Calculated properties

rev-vdW-DF2 run on bare Si(001)-2×1, band of the symmetric Si-Cl stretch of Cl bonded to Si (mixed with the skeletal bend at SiH bonded to C and two Cl; one mode per cell) at the reacting site after the step SiH2Cl2(g) → SiHCl2* + H* (at the two atoms of one dimer (bare Si and bare C)), cell area 2.4 nm² (remark: the product may have lower forms) finished: average length of the stretching bonds = 2.071 Å